Calculated properties

Compound & Case & Method & Remark & Result \\
\hline
the L12 Al3Sc(111) / 3 atomic planes of N-terminated rock-salt TiN(111) / L12 Al3Sc(111) junction & listed from the bottom up, matched at 1:4:1 surface cells, strained by up to 2.3%, close-packed rows parallel, the two leads aligned & GGA-PBEsol & the same calculation in r2SCAN missed its lab check; an idealized interface & work of adhesion between the TiN and the upper Al3Sc 4.44 J m-2 \\
bcc Mo(110) / I4/mmm Pt2Si(112) junction & listed from the bottom up, matched at 6:2 surface cells, strained by up to 2.9%, each crystal's close-packed rows turned from the last one's by 16° & r²SCAN & this method missed its lab check; an idealized interface & W_ad of the Mo/Pt2Si interface with Mo below 3.64 J m-2 \\
bcc Mo(110) / 7 atomic planes of Ta-terminated WC-type TaN(0001) / bcc Mo(110) junction & listed from the bottom up, matched at 15:14:15 surface cells, strained by up to 0.9%, close-packed rows parallel & GGA-PBEsol & the same calculation in r2SCAN missed its lab check; an idealized interface & work of adhesion between the TaN and the upper Mo 5.92 J m-2 \\
fcc-Ir(111)/rs-TaC(001)/fcc-Ir(111) with a 4-atomic-layer TaC film & listed from the bottom up, matched at 15:10:15 surface cells, strained by up to 2.4%, each crystal's close-packed rows turned from the last one's by 4° then 4°, the two leads aligned & GGA-PBEsol & the same calculation in r2SCAN missed its lab check; an idealized interface & work of adhesion W_ad between the bottom Ir layer and the TaC 3.13 J m-2; work of adhesion between the TaC and the upper Ir 2.98 J m-2 \\
bcc W(110) / one sheet of graphene / fcc Cu(111) junction & listed from the bottom up, matched at 7:9:9 surface cells, strained by up to 2.6%, each crystal's close-packed rows turned from the last one's by 6° then 0°, taking the sheet's zigzag rows & rev-vdW-DF2 & the same calculation in r2SCAN missed its lab check; an idealized interface & work of adhesion (between the lower W and the graphene) 1.21 J/m²; work of adhesion (between the graphene and the upper Cu) 0.64 J/m² \\
coherent interface of Al(111) with Ti-terminated TiN(111) & matched at 1:1 surface cells, rotated by 0°, TiN strained by -5.6% and -5.6% & RPBE & the same calculation in r2SCAN missed its lab check; an idealized interface; the partner is strained, as a thick film wouldn't be & work of adhesion, W_ad 3.63 J m-2 \\
the hcp Ru(0001) / Si-terminated fluorite CoSi2(111) junction & listed from the bottom up, matched at 16:9 surface cells, strained by up to 2.1%, close-packed rows parallel & r²SCAN & this method missed its lab check; an idealized interface & W_ad of the Ru/CoSi2 interface with Ru below 3.92 J m-2 \\
fcc Rh(111) / 4 atomic planes of fcc Ir(111) / fcc Rh(111) junction & listed from the bottom up, strained by up to 0.8%, close-packed rows parallel, the two leads aligned & RPBE & the same calculation in r2SCAN missed its lab check; an idealized interface; a lower structure may exist & adhesion energy between the iridium layer and the upper rhodium 3.95 J m-2 \\
Mo-terminated A15 Mo3Al(001) / 7 atomic planes of N-terminated rock-salt TiN(111) / Mo-terminated A15 Mo3Al(001) junction & listed from the bottom up, matched at 3:10:3 surface cells, strained by up to 3.1%, close-packed rows parallel & RPBE & the same calculation in r2SCAN missed its lab check; an idealized interface; a lower structure may exist & work of adhesion between the TiN and the upper Mo3Al 3.10 J m-2 \\
bcc Mo(110) / 4 atomic planes of hcp Ti(0001) / bcc W(110) junction & listed from the bottom up, matched at 15:14:15 surface cells, strained by up to 1.2%, close-packed rows parallel & GGA-PBEsol & the same calculation in r2SCAN missed its lab check; an idealized interface & work of adhesion (between the lower Mo and the Ti) 5.12 J/m²; adhesion energy between the titanium layer and the upper tungsten 5.39 J m-2 \\
bcc Mo(110)/N-terminated NaCl-type TiN(111) (3 atomic layers)/bcc Mo(110) stack & listed from the bottom up, matched at 10:9:10 surface cells, strained by up to 0.9%, close-packed rows parallel & GGA-PBEsol & the same calculation in r2SCAN missed its lab check; an idealized interface & work of adhesion between the TiN and the upper Mo 5.46 J m-2 \\
N-terminated B1 TiN(111) in contact with fcc rhodium (111) & listed from the bottom up, matched at 7:9 surface cells, strained by up to 0.9%, each crystal's close-packed rows turned from the last one's by 19° & GGA-PBEsol & the same calculation in r2SCAN missed its lab check; an idealized interface & work of adhesion between TiN (bottom) and Rh (top) 2.48 J m-2 \\
fcc Rh(111) / L10 TiAl(101) junction & listed from the bottom up, matched at 13:6 surface cells, strained by up to 1%, each crystal's close-packed rows turned from the last one's by 16° & r²SCAN & this method missed its lab check; an idealized interface & W_ad of the Rh/TiAl interface with Rh below 4.67 J m-2 \\
fcc-Cu(111)/rs-TaN(111)/fcc-Cu(111) with an Ta-terminated, 11-atomic-layer TaN film & listed from the bottom up, matched at 13:9:13 surface cells, strained by up to 1.5%, each crystal's close-packed rows turned from the last one's by 14° then 14°, the two leads aligned & RPBE & the same calculation in r2SCAN missed its lab check; an idealized interface; a lower structure may exist & work of adhesion between the TaN and the upper Cu 3.31 J m-2 \\
hcp Ru(0001) / one sheet of graphene / CsCl-type NiAl(110) junction & listed from the bottom up, matched at 15:18:8 surface cells, strained by up to 2.6%, each crystal's close-packed rows turned from the last one's by 18° then 19°, taking the sheet's zigzag rows & r2SCAN+rVV10 & the same calculation in r2SCAN missed its lab check; an idealized interface; a lower structure may exist & work of adhesion (between the lower Ru and the graphene) 0.62 J/m²; work of adhesion (between the graphene and the upper NiAl) 0.54 J/m² \\
bcc W(110) / 4 atomic planes of bcc Ta(110) / fcc Cu(111) junction & listed from the bottom up, matched at 7:7:9 surface cells, strained by up to 3.8%, each crystal's close-packed rows turned from the last one's by 0° then 6° & GGA-PBEsol & the same calculation in r2SCAN missed its lab check; an idealized interface & work of adhesion (between the lower W and the Ta) 6.49 J/m²; adhesion energy between the tantalum layer and the upper copper 3.75 J m-2 \\